Simulation summary

Crystal, System, Theory, Remark, "Log10 of the reaction probability per collision from the gas (300 °C, if the layer doesn't block it)"
surface reaction HCOOH(ads) → HCO(ads) + OH(ads) on CO-covered Ir(111) (3.9 CO per nm²), 1.03 nm² of surface per periodic cell, harmonic transition-state theory on optB88-vdW//rev-vdW-DF2, the same calculation in rev-vdW-DF2 missed its lab check on clean surfaces' barriers; any barrier to entering the layer is left out, -3.2
*CH3CH2I → *CH2CH2I + *H on Rh(111) predosed with fluorine to 9.9 atoms nm⁻², 1.01 nm² of surface per periodic cell, harmonic transition-state theory on optB88-vdW//rev-vdW-DF2, "the same calculation in rev-vdW-DF2 missed its lab check on clean surfaces' barriers; the barrier may be too high, as the path starts above the reactants' lowest state; any barrier to entering the layer is left out", 0.0
H2O* → OH* + H* on Mo(110) precovered with 3.6 PF3/nm², 1.12 nm² of surface per periodic cell, harmonic transition-state theory on r2SCAN+rVV10//rev-vdW-DF2, the same calculation in rev-vdW-DF2 missed its lab check on clean surfaces' barriers; any barrier to entering the layer is left out, 0.0
the reaction HCHO* → HCO* + H* on Ru(0001) precovered with 2.5 acac per nm², "1.59 nm² cell, acac: acetylacetonate", harmonic transition-state theory on r2SCAN+rVV10//rev-vdW-DF2, the same calculation in rev-vdW-DF2 missed its lab check on clean surfaces' barriers; any barrier to entering the layer is left out, 0.0